Computed values

DFT (PBEsol) predicts that CoNiSi₄ (P4/mmm, tetragonal) (under 1.5 GPa pressure) has a softest optical mode frequency at q = 0 (negative if unstable) of 186.1 cm⁻¹. TPSS gives ordered Hf₀.₅Zr₀.₅Sn₀.₅Ge₀.₅O₄ (I-4, tetragonal) (remark: doubtful: it includes the strain energy of another functional's geometry) a formation energy from the elements of -2.62 eV/atom.